Simulation summary

RPA@r2SCAN run on LiGeF3 (R3m) finished: ΔEf = -2.52 eV per atom
r²SCAN run on Ca2N2Se (C2/c) (remark: doubtful: two programs disagree under PBEsol) finished: cell parameter a = 13.96 Å, b-axis lattice constant = 4.069 Å, lattice constant c = 6.859 Å, β (conventional cell) = 105.9 deg, average nearest-neighbor distance around Se (CN = 6) = 2.907 Å